First-principles data

| formula | space group | system | method | result |
|---|---|---|---|---|
| Cu3PSe4 | P-43m, no. 215 | +1% biaxial strain in the (001) plane | r²SCAN | D_calc 5.406 g/cm^3; average nearest-neighbor distance ⟨d_NN⟩ 2.352 Å; minimum first-shell distance around Cu 2.390 Å; distance from Cu to its farthest first-shell neighbor 2.396 Å; out-of-plane strain ε_⊥ for the (001) orientation -1.322 % |
| Sn3SeTe2 | Immm, no. 71 | - | r²SCAN | D_calc 6.242 g/cm^3; average nearest-neighbor distance ⟨d_NN⟩ 3.084 Å; lattice parameter a 4.422 Å; b lattice parameter 6.272 Å; unit-cell parameter c 13.24 Å; average distance from the Sn site to its 6 nearest neighbors 3.130 Å |